LuB (P21/m); HSE06 hybrid DFT; density of states within about 0.4 eV of the Fermi level: 0.446 states/eV per atom; highest zone-centre vibration of the computed cell: 928.2 cm⁻¹
NbMo₃Se₂Te₆ (P3m1); BEEF-vdW; density of states within about 0.4 eV of the Fermi level: 0.361 states/eV per atom; spin polarisation near the Fermi level: -3.09 %; largest spin moment on one atom: 0.331 μB
ZrNb₂ReS₈ (P3m1), -1.6% biaxial strain parallel to (0001); v2-sregTM; density of states within about 0.4 eV of the Fermi level: 0.595 states/eV per atom; largest spin moment on one atom: 0.317 μB
Al₃N₂P (P3m1), +1.5% shear deformation between [0001] and [112̄0]; DFT (PBEsol); density of states within about 0.4 eV of the Fermi level: 0.069 states/eV per atom; energy relative to the unstrained cell: 0.534 meV/atom; shear stress: 0.865 GPa
iridium(IV) oxide (P4₂/mnm); HSE06 hybrid DFT; density of states within about 0.4 eV of the Fermi level: 0.383 states/eV per atom
Pd4Pt2Ge3 (Amm2); HSE06 hybrid DFT; density of states within about 0.4 eV of the Fermi level: 0.171 states/eV per atom
Ti3WN2 (Imma); r2SCAN+SOC; density of states within about 0.4 eV of the Fermi level: 0.599 states/eV per atom
ScZn₂ (Imma), at the lattice parameters of TmZn₂; r2SCAN meta-GGA; density of states within about 0.4 eV of the Fermi level: 0.659 states/eV per atom; highest zone-centre vibration of the computed cell: 192.4 cm⁻¹
HfInN₂ (P4/mmm); DFT-LDA; density of states within about 0.4 eV of the Fermi level: 0.268 states/eV per atom; energy of mixing from HfN and InN in the Fm-3m structure: 214.1 meV/atom
V6Mo3MnCr2 (Cmmm), +1.2% uniaxial strain along [010]; DFT-LDA; density of states within about 0.4 eV of the Fermi level: 0.789 states/eV per atom
CsCl-type CaPd; HSE06 hybrid DFT; density of states within about 0.4 eV of the Fermi level: 0.265 states/eV per atom
Ca₂MgPd₂ (C2/m); SOGGA; density of states within about 0.4 eV of the Fermi level: 0.419 states/eV per atom